compound	space group	system	theory	distance between the Si-N neighbours that the load stretches most (at 0% tensile strain) [Å]	distance between the Si-N neighbours that the load stretches most (at 1% tensile strain) [Å]	distance between the Si-N neighbours that the load stretches most (at 2.5% tensile strain) [Å]	distance between the Si-N neighbours that the load stretches most (at 5% tensile strain) [Å]	distance between the Si-N neighbours that the load stretches most (at 7.5% tensile strain) [Å]	distance between the Si-N neighbours that the load stretches most (at 10% tensile strain) [Å]
Si2N2O	Cmc21	sinoite structure, axes c < b < a, in tension along [010], other stresses relaxed	DFT (r2SCAN)	1.728	1.732	1.739	1.751	1.766	1.783